Relaxed structures from a DFT study of a regular As-As bond near the interface of Al2O3 on As-terminated In0.5Ga0.5As(001)

They can include metastable forms and reference structures, such as a clean host or a free molecule. Learned potentials proposed many of the starting structures, and made any amorphous part.

A reaction's end (Al58As56FGa24H5In24O81), relaxed in r2SCAN:
249
Lattice="11.849 0 0 0 11.7451 0 -0.5169 -0.4714 31.2563" pbc="T T T"
As 7.915 2.149 0.237
As 4.08 4.634 0.227
As 1.198 1.012 0.272
As 10.512 4.777 0.391
H 5.25 5.657 0.426
As 7.078 6.618 0.351
As 0.557 6.43 0.485
As 3.445 9.333 0.634
As 10.052 10.381 0.582
In 11.746 2.809 1.63
Ga 2.636 11.409 1.648
In 5.63 2.823 1.716
In 5.709 8.579 1.653
Ga 8.538 0.146 1.831
In 11.561 8.559 1.833
Ga 8.73 5.642 1.928
Ga 2.546 5.689 1.903
As 4.035 1.237 3.09
As 7.245 10.166 3.126
As 10.07 1.447 3.236
As 7.242 4.199 3.293
As 4.067 7.143 3.259
As 1.293 10.062 3.286
As 1.361 4.134 3.358
As 9.924 7.23 3.368
In 5.644 11.593 4.64
Ga 2.78 2.694 4.72
In 11.583 5.696 4.728
Ga 2.7 8.617 4.718
Ga 8.581 8.738 4.732
In 11.547 11.567 4.7
Ga 8.633 2.761 4.751
In 5.621 5.675 4.759
As 1.362 1.257 6.16
As 7.262 1.264 6.165
As 4.089 4.159 6.224
As 9.975 4.253 6.205
As 1.346 7.155 6.188
As 7.228 7.214 6.163
As 4.075 10.117 6.151
As 9.975 10.128 6.212
In 11.621 2.764 7.618
Ga 2.702 5.669 7.626
Ga 8.611 5.752 7.636
Ga 2.722 11.556 7.645
In 5.71 2.73 7.689
In 11.597 8.634 7.656
In 5.656 8.668 7.663
Ga 8.622 11.583 7.656
As 4.092 1.265 9.137
As 10.014 1.3 9.082
As 1.349 4.234 9.107
As 7.277 4.268 9.117
As 4.063 7.142 9.079
As 9.982 7.183 9.129
As 1.362 10.1 9.119
As 7.274 10.128 9.129
Ga 8.679 2.793 10.532
In 11.614 -0.152 10.566
Ga 2.733 2.774 10.559
In 5.645 5.712 10.591
In 11.571 5.678 10.576
Ga 2.718 8.59 10.56
Ga 8.637 8.676 10.601
In 5.709 11.58 10.64
As 1.345 1.352 12.016
As 7.33 1.383 12.036
As 1.321 7.141 12.026
As 7.25 7.191 12.035
As 4.132 10.013 12.016
As 4.081 4.213 12.078
As 10.03 4.173 12.071
As 10.037 10.142 12.06
Ga 2.754 -0.185 13.324
Ga 8.618 5.683 13.419
Ga 8.729 -0.039 13.494
Ga 2.637 5.646 13.502
In -0.224 8.638 13.524
In -0.198 2.767 13.622
In 5.763 2.822 13.572
In 5.708 8.614 13.625
As 4.11 1.222 14.798
As 1.394 10.227 14.841
As 9.934 7.118 14.878
As 7.382 10.252 14.898
As 3.969 7.084 14.962
As 7.292 4.395 15.073
As 10.102 1.313 15.161
As 1.362 4.223 15.158
Ga 2.822 8.839 16.295
Ga 8.753 8.761 16.318
In 5.6 -0.221 16.38
Ga 2.762 2.495 16.423
Ga 8.681 2.906 16.472
In 11.503 5.772 16.481
In -0.114 -0.252 16.643
In 5.502 5.699 16.596
As 0.725 7.955 17.518
As 6.559 7.961 17.512
H 8.41 0.296 17.73
As 2.111 0.557 17.799
As 7.309 1.339 17.772
As 4.558 3.477 17.762
As 10.609 9.441 17.938
As 4.644 9.586 17.878
As 9.982 4.497 18.242
H 1.036 7.65 18.97
Al 3.019 3.974 19.433
O 9.63 -0.22 19.729
O 1.421 4.688 19.735
Al -0.15 3.765 19.846
O 6.899 5.91 19.814
Al 6.94 7.864 19.898
O 0.024 1.979 19.965
Al 8.652 5.723 19.965
Al 1.598 1.073 20.091
Al 7.494 1.758 20.19
O 6.965 9.64 20.165
O 4.557 0.39 20.293
O 8.792 7.501 20.392
Al 10.428 1.068 20.491
O 9.162 2.351 20.512
O 3.842 5.19 20.539
Al 8.36 10.687 20.507
Al 5.654 10.851 20.609
Al 4.537 2.009 20.722
O 2.763 2.525 20.659
O 6.141 2.831 20.689
Al 5.499 5.769 20.867
O 7.157 0.184 20.958
Al 2.152 5.873 21.022
O 5.482 7.538 21.076
O 1.181 -0.097 21.299
O 2.662 7.547 21.399
O 11.166 3.893 21.57
O 8.765 4.979 21.596
O 0.41 6.42 21.579
Al 9.879 8.265 21.642
O -0.274 8.916 21.848
O 9.161 9.89 21.869
Al 9.364 3.345 22.002
Al 4.174 8.343 21.996
O 4.758 10.063 21.994
O 10.533 0.751 22.268
Al 6.213 3.358 22.447
O 6.267 5.159 22.396
Al 1.111 7.868 22.394
Al 0.686 10.421 22.378
O 4.455 2.684 22.473
O 2.011 4.786 22.475
O 7.825 2.573 22.633
Al 0.21 5.015 22.603
Al 2.744 3.216 22.694
Al 7.957 5.926 22.912
O 9.333 7.182 22.973
O 1.959 9.408 23.044
Al 9.772 10.872 23.21
Al 11.446 1.859 23.323
O 1.272 2.446 23.281
Al 4.826 11 23.558
O 5.925 0.764 23.742
O 10.129 3.009 23.656
O 4.149 7.74 23.702
O 11.447 10.759 23.823
O 8.508 0.051 24
Al 7.503 1.506 24.008
O 3.565 0.54 24.087
O 1.292 7.276 24.08
O 7.139 7.1 24.204
O 6.154 3.171 24.3
O -0.376 5.181 24.288
O 6.167 10.02 24.343
Al 4.668 1.965 24.411
O 8.35 4.878 24.378
O 9.094 9.468 24.514
O 3.264 3.329 24.583
Al 8.855 7.745 24.603
Al 2.628 8.568 24.552
Al 5.445 7.21 24.766
O 3.801 9.995 24.828
Al 9.996 4.303 24.879
Al 7.744 10.471 24.936
O 0.008 1.436 25.008
Al 6.728 4.633 25.112
Al 1.566 2.436 25.172
O 5.179 5.503 25.247
Al 0.903 6.013 25.302
Al -0.09 -0.254 25.398
Al 3.054 -0.267 25.645
O 7.925 1.684 25.805
Al 3.672 4.632 25.782
O 2.577 5.941 25.918
O 9.617 6.995 25.941
Al 5.348 9.873 25.967
O 1.396 10.784 25.951
O 2.494 1.344 26.24
O 4.972 1.996 26.243
O 1.029 3.778 26.175
O 5.366 8.115 26.299
O 2.291 8.477 26.311
O 9.91 3.459 26.426
O 10.358 0.056 26.477
Al 9.554 1.676 26.595
O 7.134 10.296 26.572
Al 6.584 2.345 26.766
O 6.842 4.106 26.762
O 0.386 6.705 26.857
O 4.443 11.134 26.86
Al 10.702 7.562 27.168
O 11.213 9.27 27.23
Al 1.199 9.587 27.344
O 3.524 3.874 27.424
Al 2.216 7.012 27.444
Al 3.533 2.056 27.506
Al 1.159 3.694 27.93
Al 5.266 7.637 28.035
Al 10.656 10.827 27.98
O 3.895 6.542 28.244
Al 7.723 10.054 28.232
Al 9.742 3.719 28.28
O 8.448 8.512 28.344
O 6.918 2.045 28.434
O 9.402 1.954 28.363
Al 6.79 4.864 28.37
O 6.67 6.611 28.372
O 0.487 11.142 28.408
O 1.873 2.151 28.556
O 1.821 8.452 28.649
Al 4.779 11.229 28.627
O -0.444 4.121 28.652
O 8.526 4.941 28.689
O 1.733 5.317 28.688
O 9.079 11.147 28.703
O 10.425 6.78 28.75
O 4.748 9.172 28.777
O 4.47 1.35 28.88
Al 8.548 6.865 28.937
Al 3.657 4.903 28.961
O 6.575 11.196 28.999
Al 8.019 0.83 29.211
O 5.415 4.105 29.184
O 3.004 11.04 29.165
Al 1.605 0.491 29.325
Al -0.03 5.75 29.312
Al 3.102 9.279 29.59
Al 5.673 2.372 29.696
F 8.281 7.014 30.659
H 8.749 9.279 30.729
H 10.523 10.789 31.09

A reaction's end (Al58As56FGa24H5In24O81), relaxed in r2SCAN:
249
Lattice="11.849 0 0 0 11.7451 0 -0.5169 -0.4714 31.2563" pbc="T T T"
As 7.85 2.272 0.223
As 4.097 4.734 0.196
As 7.894 7.421 0.222
As 1.121 0.82 0.284
As 10.6 4.816 0.384
H 5.205 5.756 0.394
F 9.034 10.99 0.35
As 0.621 6.484 0.486
As 3.474 9.306 0.621
H 8.752 8.57 0.698
In 5.78 8.629 1.537
In 11.683 8.783 1.645
Ga 8.35 0.22 1.715
In 11.625 2.776 1.67
In 5.672 3.003 1.698
Ga 2.758 11.37 1.744
Ga 2.578 5.724 1.887
Ga 8.905 5.844 1.858
As 4.098 1.335 3.04
As 7.238 10.199 3.1
As 10 1.371 3.174
As 7.342 4.401 3.196
As 4.144 7.179 3.199
As 1.378 4.121 3.285
As 10.094 7.427 3.298
As 1.367 10.096 3.335
Ga 8.659 2.857 4.647
In 5.673 11.646 4.615
Ga 2.8 2.737 4.693
In 5.683 5.748 4.737
In 11.655 5.777 4.65
Ga 2.802 8.637 4.703
Ga 8.638 8.805 4.687
In 11.582 11.616 4.687
As 1.389 1.313 6.14
As 7.295 1.358 6.098
As 10.024 4.324 6.116
As 7.288 7.285 6.132
As 4.122 10.174 6.139
As 4.134 4.208 6.174
As 1.416 7.188 6.154
As 10.008 10.184 6.193
Ga 8.652 -0.081 7.609
In 11.646 2.84 7.574
Ga 2.755 5.707 7.601
Ga 8.653 5.796 7.587
In 5.713 8.728 7.645
In 11.64 8.666 7.613
Ga 2.746 11.6 7.625
In 5.736 2.777 7.657
As 10.045 1.366 9.044
As 4.11 7.191 9.048
As 4.12 1.31 9.109
As 1.384 4.283 9.079
As 7.311 4.317 9.077
As 10.019 7.222 9.091
As 1.387 10.138 9.091
As 7.319 10.199 9.1
In 11.632 -0.108 10.533
Ga 2.756 2.814 10.535
Ga 8.7 2.84 10.507
Ga 2.749 8.628 10.533
In 5.734 -0.121 10.618
In 11.599 5.72 10.553
In 5.678 5.751 10.567
Ga 8.673 8.723 10.566
As 1.364 1.39 11.991
As 7.352 1.426 12.016
As 10.052 4.215 12.047
As 1.348 7.182 12.002
As 7.283 7.235 12.005
As 4.157 10.054 11.99
As 10.063 10.184 12.037
As 4.107 4.251 12.053
Ga 2.771 -0.151 13.303
Ga 8.635 5.719 13.404
Ga 8.744 -0.006 13.478
Ga 2.655 5.679 13.48
In -0.205 8.67 13.506
In -0.188 2.797 13.603
In 5.776 2.853 13.559
In 5.73 8.646 13.599
As 4.121 1.251 14.787
As 1.411 10.259 14.821
As 3.99 7.116 14.934
As 9.953 7.148 14.865
As 7.396 10.281 14.884
As 10.11 1.345 15.147
As 1.372 4.253 15.138
As 7.303 4.426 15.059
Ga 8.766 8.787 16.309
Ga 2.836 8.863 16.272
In 5.61 -0.198 16.371
Ga 2.767 2.525 16.414
Ga 8.684 2.934 16.471
In 11.507 5.79 16.479
In -0.105 -0.228 16.624
In 5.503 5.725 16.583
As 0.739 7.978 17.497
As 6.572 7.977 17.511
H 8.414 0.324 17.733
As 2.108 0.586 17.794
As 7.309 1.364 17.769
As 4.548 3.515 17.757
As 10.623 9.464 17.925
As 4.653 9.603 17.864
As 9.976 4.509 18.242
H 1.062 7.684 18.948
Al 3.001 3.959 19.445
O 9.604 -0.247 19.745
O 1.399 4.671 19.75
O 6.871 5.9 19.823
Al -0.174 3.753 19.86
Al 6.912 7.85 19.908
O -0.009 1.965 19.973
Al 8.627 5.712 19.973
Al 1.566 1.063 20.095
Al 7.467 1.747 20.197
O 6.937 9.624 20.184
O 4.522 0.364 20.315
O 8.766 7.487 20.407
Al 10.402 1.042 20.509
O 9.137 2.332 20.524
Al 8.332 10.669 20.527
O 3.815 5.168 20.566
Al 5.631 10.835 20.631
O 2.738 2.504 20.658
O 6.101 2.801 20.711
Al 4.498 1.976 20.766
Al 5.471 5.752 20.882
O 7.131 0.173 20.96
Al 2.121 5.848 21.044
O 5.448 7.522 21.083
O 1.135 -0.108 21.301
O 2.627 7.53 21.398
O 11.134 3.889 21.578
O 8.739 4.961 21.602
O 0.378 6.403 21.597
Al 9.84 8.247 21.667
O -0.317 8.909 21.853
O 9.114 9.866 21.895
Al 9.344 3.326 22.014
Al 4.136 8.331 22
O 4.746 10.044 22.02
O 10.497 0.715 22.283
O 6.244 5.134 22.408
Al 1.075 7.869 22.381
Al 0.635 10.421 22.397
O 4.411 2.67 22.498
Al 6.186 3.332 22.463
O 1.971 4.764 22.5
Al 0.17 5.001 22.628
O 7.804 2.555 22.65
Al 2.698 3.196 22.741
Al 7.937 5.899 22.924
O 9.29 7.168 23.003
O 1.931 9.41 23.026
O 1.23 2.408 23.31
Al 9.722 10.824 23.252
Al 11.409 1.803 23.356
Al 4.811 10.986 23.585
O 5.898 0.762 23.729
O 10.115 2.983 23.665
O 4.098 7.725 23.701
O 11.396 10.726 23.857
O 8.479 0.021 24.044
Al 7.486 1.479 24.022
O 3.541 0.522 24.111
O 1.225 7.305 24.078
O 7.089 7.047 24.233
O 6.122 3.158 24.311
O 11.43 5.172 24.32
Al 4.639 1.95 24.416
O 8.331 4.851 24.387
O 6.15 10.039 24.399
Al 2.582 8.58 24.548
O 9.046 9.44 24.549
O 3.215 3.294 24.607
Al 8.801 7.719 24.64
Al 5.385 7.185 24.767
O 3.776 9.974 24.843
Al 9.965 4.251 24.906
O -0.037 1.375 25.033
Al 7.724 10.46 25.027
Al 6.683 4.643 25.094
Al 1.511 2.376 25.21
O 5.109 5.48 25.246
Al 0.814 6.087 25.31
Al -0.158 -0.306 25.465
Al 3.017 -0.295 25.656
O 7.901 1.643 25.826
Al 3.6 4.617 25.782
O 2.474 5.898 25.921
O 1.369 10.719 25.898
O 9.546 7.008 26.004
Al 5.313 9.851 26.005
O 4.941 1.97 26.245
O 0.973 3.681 26.23
O 2.452 1.298 26.288
O 5.309 8.089 26.29
O 2.243 8.428 26.3
O 9.862 3.417 26.457
O 10.336 0.012 26.581
Al 9.52 1.617 26.671
Al 6.557 2.331 26.749
O 6.82 4.091 26.733
O 7.087 10.225 26.652
O 0.305 6.702 26.903
O 4.398 11.118 26.885
Al 10.612 7.554 27.258
O 11.175 9.247 27.311
Al 1.158 9.555 27.318
O 3.512 3.864 27.426
Al 3.516 2.054 27.503
Al 2.166 6.981 27.454
Al 1.103 3.667 27.965
Al 5.224 7.615 28.018
O 3.847 6.529 28.229
Al 10.641 10.77 28.19
Al 9.694 3.711 28.303
Al 6.76 4.845 28.321
O 6.613 6.578 28.332
Al 7.657 10.04 28.343
O 0.545 11.18 28.299
O 6.875 2.043 28.42
O 9.361 1.958 28.429
O 8.373 8.499 28.533
O 1.859 2.152 28.624
O 1.82 8.449 28.635
Al 4.754 11.254 28.646
O 11.358 4.11 28.679
O 8.464 4.91 28.747
O 1.695 5.298 28.685
O 8.976 11.185 28.686
O 10.34 6.754 28.839
O 4.733 9.148 28.766
O 4.433 1.372 28.892
Al 3.623 4.9 28.952
Al 8.422 6.844 29.091
O 6.505 11.214 29.065
Al 7.955 0.829 29.242
O 5.406 4.137 29.198
O 3.018 11.042 29.229
Al 1.615 0.465 29.271
Al -0.074 5.737 29.333
Al 3.103 9.264 29.572
Al 5.648 2.399 29.686
H 0.642 9.43 30.523
As 11.152 10.081 30.849

A reaction's end (Al58As56FGa24H5In24O81), relaxed in r2SCAN:
249
Lattice="11.849 0 0 0 11.7451 0 -0.5169 -0.4714 31.2563" pbc="T T T"
As 0.871 0.719 0.213
As 8.047 2.044 0.187
As 4.182 4.729 0.203
As 8.118 7.773 0.215
As 10.635 4.819 0.393
H 5.294 5.746 0.403
As 0.661 6.483 0.508
As 9.638 9.695 0.629
As 3.285 9.225 0.68
In 5.702 8.762 1.507
In 11.79 2.749 1.57
Ga 2.603 11.425 1.57
Ga 8.572 -0.002 1.732
In 5.699 2.929 1.672
Ga 8.995 5.937 1.832
Ga 2.635 5.722 1.894
In 11.71 8.593 1.903
As 4.085 1.267 2.973
As 10.089 1.378 3.129
As 7.388 4.394 3.085
As 4.182 7.189 3.191
As 7.235 10.172 3.153
As 1.427 4.108 3.281
As 1.372 10.138 3.334
As 10.116 7.273 3.501
Ga 8.681 2.819 4.577
In 5.647 11.653 4.614
Ga 2.844 2.701 4.655
In 5.71 5.695 4.677
Ga 2.795 8.632 4.682
Ga 8.626 8.745 4.738
In 11.57 11.613 4.701
In 11.713 5.63 4.758
As 1.42 1.29 6.129
As 7.303 1.351 6.068
As 4.158 4.185 6.149
As 10.016 4.222 6.15
As 7.274 7.217 6.144
As 4.124 10.146 6.135
As 1.436 7.174 6.161
As 10.005 10.162 6.199
Ga 8.647 -0.097 7.597
In 5.751 2.761 7.643
In 11.667 2.771 7.595
Ga 2.782 5.687 7.588
Ga 8.664 5.747 7.59
In 11.646 8.646 7.611
In 5.707 8.689 7.637
Ga 2.757 11.578 7.621
As 4.132 1.295 9.098
As 10.045 1.322 9.056
As 1.398 4.261 9.063
As 7.316 4.288 9.085
As 4.116 7.164 9.056
As 10.025 7.194 9.081
As 1.394 10.119 9.087
As 7.315 10.174 9.083
In 11.639 -0.141 10.54
Ga 2.765 2.796 10.525
Ga 8.709 2.815 10.506
In 11.611 5.696 10.538
Ga 2.752 8.609 10.529
Ga 8.675 8.702 10.55
In 5.739 -0.14 10.605
In 5.688 5.73 10.57
As 1.367 1.378 11.983
As 7.354 1.406 12.009
As 4.11 4.233 12.048
As 10.059 4.201 12.038
As 1.349 7.163 11.993
As 7.288 7.223 12.002
As 4.158 10.042 11.982
As 10.06 10.159 12.033
Ga 2.774 -0.161 13.295
Ga 8.643 5.705 13.394
Ga 8.745 -0.021 13.47
Ga 2.659 5.666 13.471
In -0.204 8.65 13.495
In -0.185 2.786 13.596
In 5.783 2.839 13.551
In 5.735 8.642 13.59
As 4.125 1.244 14.778
As 1.406 10.248 14.804
As 3.988 7.115 14.919
As 9.951 7.139 14.859
As 7.396 10.278 14.882
As 10.105 1.338 15.14
As 1.371 4.249 15.128
As 7.304 4.421 15.05
Ga 8.764 8.78 16.301
Ga 2.837 8.864 16.256
In 5.608 -0.2 16.37
Ga 2.773 2.529 16.396
Ga 8.677 2.927 16.465
In 11.513 5.793 16.469
In -0.108 -0.234 16.605
In 5.501 5.73 16.566
As 0.739 7.979 17.494
As 6.568 7.982 17.504
As 4.547 3.532 17.737
H 8.405 0.332 17.759
As 2.105 0.583 17.761
As 7.297 1.37 17.781
As 10.62 9.465 17.915
As 4.644 9.6 17.853
As 9.976 4.528 18.237
H 1.056 7.677 18.946
Al 3.007 3.963 19.436
O 9.636 -0.204 19.761
Al -0.166 3.784 19.845
O 1.41 4.691 19.754
O 6.878 5.928 19.813
Al 6.923 7.879 19.898
Al 1.561 1.08 20.047
O -0.006 2 19.952
Al 8.633 5.743 19.962
Al 7.449 1.779 20.21
O 6.957 9.652 20.188
O 4.539 0.351 20.34
O 8.784 7.519 20.389
Al 10.402 1.109 20.513
O 9.12 2.381 20.517
Al 8.359 10.699 20.516
O 2.738 2.492 20.602
O 3.822 5.178 20.557
O 6.061 2.808 20.723
Al 5.664 10.851 20.682
Al 4.469 1.961 20.792
Al 5.471 5.779 20.859
O 7.159 0.196 20.982
Al 2.149 5.85 21.054
O 5.468 7.547 21.088
O 1.143 -0.086 21.263
O 2.674 7.523 21.448
O 11.138 3.906 21.572
O 8.723 5.009 21.6
O 0.419 6.434 21.599
Al 9.875 8.268 21.648
O -0.273 8.928 21.867
O 9.161 9.894 21.877
Al 9.323 3.381 22.007
Al 4.177 8.336 22.051
O 4.783 10.051 22.067
O 10.484 0.829 22.303
O 6.213 5.165 22.392
Al 1.121 7.89 22.404
Al 0.703 10.44 22.369
O 4.37 2.659 22.517
Al 6.149 3.365 22.467
O 1.958 4.729 22.5
O 7.784 2.604 22.632
Al 0.17 5.031 22.603
Al 2.687 3.191 22.848
Al 7.88 5.956 22.906
O 9.308 7.182 22.97
O 1.981 9.438 23.046
Al 9.771 10.885 23.202
Al 11.346 1.913 23.412
O 1.223 2.355 23.438
Al 4.83 10.989 23.63
O 5.919 0.772 23.736
O 10.081 3.124 23.68
O 4.138 7.743 23.761
O -0.392 10.824 23.798
O 8.484 0.026 23.972
Al 7.51 1.494 23.974
O 1.272 7.346 24.104
O 3.571 0.514 24.173
O 7.105 7.164 24.19
O 6.083 3.184 24.304
O -0.371 5.23 24.288
O 8.257 4.921 24.373
O 6.168 10.05 24.445
Al 4.663 1.943 24.459
Al 8.838 7.734 24.602
Al 2.615 8.598 24.599
O 9.102 9.455 24.557
O 3.232 3.313 24.663
Al 5.442 7.234 24.831
Al 9.935 4.487 24.883
O 3.805 9.981 24.906
Al 7.768 10.483 24.99
O -0.252 1.496 25.175
Al 6.685 4.594 25.156
Al 1.505 2.409 25.294
O 5.171 5.518 25.329
Al 0.849 6.107 25.304
Al -0.146 -0.286 25.422
Al 3.052 -0.305 25.737
O 8.024 1.743 25.723
Al 3.645 4.635 25.843
O 2.499 5.901 25.929
O 9.629 6.881 25.884
O 1.36 10.758 25.935
Al 5.353 9.898 26.074
O 2.459 1.305 26.305
O 5.008 1.932 26.272
O 0.978 3.707 26.29
O 10.221 -0.062 26.406
Al 9.755 1.739 26.394
O 9.901 3.597 26.387
O 5.398 8.132 26.376
O 2.267 8.451 26.365
O 7.161 10.37 26.64
Al 6.656 2.237 26.752
O 6.858 4.02 26.789
O 0.309 6.675 26.888
O 4.409 11.086 27.002
Al 10.594 7.522 27.216
O 11.166 9.215 27.209
Al 1.161 9.575 27.38
Al 3.549 2.003 27.548
O 3.55 3.823 27.459
Al 2.142 6.958 27.48
Al 10.571 10.762 27.903
Al 1.124 3.655 28.022
Al 5.173 7.599 28.089
O 9.603 2.003 28.225
Al 9.77 3.808 28.189
O 3.854 6.449 28.211
O 8.543 8.422 28.234
Al 7.8 9.971 28.225
O 0.338 11.183 28.314
O 7.022 1.752 28.377
Al 6.777 4.836 28.361
O 6.595 6.578 28.45
O 1.849 2.118 28.633
O -0.459 4.14 28.71
O 8.499 4.927 28.725
O 1.723 5.278 28.72
O 1.643 8.335 28.682
O 9.064 11.141 28.738
O 10.381 6.742 28.823
O 4.505 9.034 28.848
O 4.464 1.286 28.896
Al 4.555 11.111 28.88
Al 3.64 4.843 28.983
O 2.701 10.901 29.009
Al 8.488 6.852 29.085
O 6.474 10.727 29.11
Al 8.44 1.034 29.21
O 5.527 3.953 29.212
Al 1.443 0.448 29.31
Al -0.027 5.767 29.355
Al 5.783 2.189 29.647
Al 2.893 9.188 29.632
H 6.407 10.665 30.078
H 9.58 9.439 30.468
F 4.688 11.137 30.643

A reaction's end (Al58As56FGa24H5In24O81), relaxed in r2SCAN:
249
Lattice="11.849 0 0 0 11.7451 0 -0.5169 -0.4714 31.2563" pbc="T T T"
As 7.892 2.233 0.206
As 4.06 4.658 0.193
As 7.796 7.204 0.211
F 8.339 10.598 0.162
As 11.193 11.049 0.192
As 1.242 0.863 0.374
As 10.671 4.844 0.418
H 5.135 5.713 0.375
As 0.677 6.527 0.509
As 3.519 9.32 0.631
Ga 8.329 0.067 1.542
In 5.847 8.619 1.531
In 11.712 2.799 1.705
In 5.734 2.999 1.7
In 11.812 8.85 1.661
Ga 2.855 11.368 1.8
Ga 2.609 5.711 1.912
Ga 8.991 5.864 1.907
As 4.181 1.341 3.076
As 10.02 1.286 3.063
As 7.283 10.163 3.123
As 7.413 4.386 3.199
As 4.204 7.161 3.191
As 1.42 4.137 3.339
As 10.179 7.475 3.295
As 1.475 10.097 3.398
Ga 8.722 2.791 4.596
In 5.74 11.629 4.639
Ga 2.857 2.735 4.715
In 5.741 5.729 4.732
In 11.688 5.797 4.67
Ga 2.888 8.61 4.731
Ga 8.692 8.792 4.702
In 11.62 11.621 4.661
As 1.433 1.302 6.138
As 7.363 1.344 6.104
As 10.065 4.291 6.089
As 7.341 7.264 6.136
As 4.192 4.206 6.188
As 1.469 7.184 6.174
As 4.19 10.158 6.163
As 10.066 10.184 6.194
Ga 8.712 -0.091 7.618
In 11.694 2.834 7.567
Ga 2.803 5.699 7.613
Ga 8.702 5.764 7.578
In 11.69 8.667 7.62
Ga 2.791 11.586 7.625
In 5.794 2.765 7.656
In 5.778 8.709 7.66
As 10.096 1.365 9.05
As 4.166 1.302 9.106
As 1.427 4.273 9.083
As 7.358 4.305 9.084
As 4.158 7.184 9.058
As 10.064 7.206 9.082
As 1.433 10.134 9.102
As 7.375 10.191 9.109
In -0.174 -0.113 10.539
Ga 2.799 2.803 10.535
Ga 8.744 2.831 10.513
Ga 2.793 8.621 10.539
In 5.776 -0.131 10.616
In 5.721 5.739 10.572
In 11.64 5.711 10.552
Ga 8.722 8.707 10.566
As 1.404 1.386 11.996
As 7.389 1.418 12.018
As 1.385 7.175 12.003
As 7.323 7.228 12.008
As 4.197 10.05 11.996
As 10.103 10.176 12.039
As 4.143 4.243 12.055
As 10.09 4.212 12.052
Ga 2.807 -0.156 13.306
Ga 8.67 5.713 13.408
Ga 8.778 -0.014 13.479
Ga 2.688 5.672 13.481
In -0.169 8.662 13.507
In -0.154 2.791 13.606
In 5.81 2.845 13.559
In 5.768 8.639 13.601
As 4.15 1.25 14.791
As 1.442 10.256 14.822
As 4.02 7.113 14.935
As 9.984 7.147 14.869
As 7.429 10.277 14.888
As 10.136 1.343 15.15
As 1.4 4.251 15.142
As 7.329 4.424 15.061
Ga 8.798 8.786 16.315
Ga 2.862 8.858 16.271
In 5.636 -0.203 16.368
Ga 2.791 2.523 16.413
Ga 8.705 2.932 16.47
In 11.532 5.787 16.483
In -0.081 -0.232 16.622
In 5.528 5.722 16.586
As 0.766 7.974 17.5
As 6.594 7.978 17.512
H 8.427 0.33 17.744
As 2.124 0.59 17.796
As 7.32 1.368 17.768
As 4.559 3.517 17.769
As 10.653 9.463 17.934
As 4.674 9.603 17.863
As 9.978 4.518 18.24
H 1.096 7.685 18.951
Al 2.994 3.966 19.44
O 9.6 -0.248 19.748
O 1.391 4.676 19.748
O 6.864 5.905 19.826
Al -0.182 3.756 19.858
Al 6.906 7.855 19.91
O -0.018 1.969 19.969
Al 8.62 5.717 19.97
Al 1.559 1.068 20.088
Al 7.457 1.753 20.196
O 6.929 9.627 20.194
O 4.513 0.368 20.324
O 8.76 7.491 20.408
Al 10.394 1.047 20.507
O 9.127 2.336 20.524
Al 8.324 10.674 20.529
O 3.805 5.178 20.561
Al 5.622 10.839 20.638
O 2.728 2.513 20.66
O 6.093 2.807 20.711
Al 4.489 1.984 20.76
Al 5.461 5.759 20.879
O 7.123 0.178 20.961
Al 2.112 5.858 21.038
O 5.439 7.527 21.086
O 1.124 -0.105 21.292
O 2.617 7.538 21.401
O 11.128 3.887 21.58
O 8.73 4.967 21.599
O 0.368 6.409 21.594
Al 9.831 8.25 21.668
O -0.325 8.91 21.848
O 9.105 9.87 21.897
Al 9.329 3.332 22.013
Al 4.128 8.335 22.005
O 4.735 10.048 22.029
O 10.485 0.728 22.285
O 6.231 5.141 22.406
Al 1.066 7.872 22.384
Al 0.627 10.42 22.381
O 4.4 2.676 22.496
Al 6.172 3.338 22.464
O 1.965 4.777 22.496
Al 0.165 5.007 22.624
O 7.79 2.559 22.65
Al 2.69 3.207 22.725
Al 7.919 5.906 22.918
O 9.27 7.175 23.004
O 1.916 9.416 23.034
Al 11.399 1.83 23.338
O 1.221 2.423 23.296
Al 9.708 10.829 23.252
Al 4.79 10.99 23.594
O 5.876 0.768 23.728
O 10.099 2.998 23.666
O 4.083 7.73 23.707
O 11.389 10.724 23.842
O 8.46 0.019 24.047
Al 7.465 1.477 24.014
O 3.522 0.526 24.119
O 1.218 7.309 24.081
O 7.068 7.049 24.24
O 6.103 3.169 24.312
O 11.42 5.185 24.312
Al 4.62 1.959 24.419
O 8.312 4.86 24.378
O 6.13 10.05 24.414
O 3.197 3.303 24.605
Al 8.784 7.717 24.645
Al 2.567 8.579 24.56
O 9.036 9.439 24.553
Al 5.365 7.186 24.776
Al 9.949 4.279 24.895
O 3.751 9.976 24.855
O -0.042 1.392 25.015
Al 7.712 10.453 25.037
Al 6.666 4.656 25.091
Al 1.507 2.393 25.2
O 5.086 5.482 25.252
Al 0.8 6.093 25.312
Al -0.154 -0.288 25.423
Al 3.004 -0.289 25.67
O 7.875 1.66 25.813
Al 3.577 4.619 25.791
O 2.457 5.907 25.932
O 9.526 6.993 26.005
Al 5.302 9.85 26.018
O 1.34 10.746 25.955
O 4.918 1.992 26.249
O 0.953 3.69 26.224
O 2.435 1.309 26.286
O 5.282 8.087 26.299
O 2.215 8.438 26.318
O 9.846 3.441 26.443
O 10.302 0.03 26.506
Al 9.499 1.651 26.622
Al 6.535 2.355 26.744
O 6.81 4.113 26.734
O 7.09 10.192 26.665
O 0.282 6.714 26.895
O 4.396 11.134 26.878
Al 10.583 7.542 27.268
O 11.133 9.247 27.295
Al 1.122 9.549 27.342
O 3.465 3.861 27.437
Al 3.49 2.05 27.516
Al 2.13 6.981 27.473
Al 1.087 3.665 27.962
Al 5.197 7.617 28.029
Al 10.584 10.807 28.04
O 3.818 6.533 28.248
Al 9.678 3.71 28.291
Al 6.745 4.86 28.33
O 9.349 1.946 28.385
O 6.863 2.059 28.411
O 6.597 6.596 28.354
Al 7.645 10.016 28.375
O 0.437 11.16 28.385
O 8.397 8.488 28.543
O 1.818 2.133 28.623
Al 4.734 11.256 28.641
O 11.34 4.097 28.681
O 1.665 5.301 28.69
O 1.77 8.456 28.664
O 8.989 11.157 28.697
O 8.453 4.908 28.754
O 4.706 9.163 28.761
O 4.417 1.368 28.899
O 10.338 6.742 28.855
Al 3.599 4.895 28.964
O 6.498 11.236 29.021
Al 8.433 6.843 29.129
Al 7.944 0.828 29.208
O 5.381 4.131 29.18
O 2.968 11.041 29.184
Al 1.561 0.454 29.293
Al -0.095 5.712 29.376
Al 3.072 9.273 29.579
Al 5.639 2.396 29.686
H 11.126 9.831 30.184
H 6.459 5.537 31.031
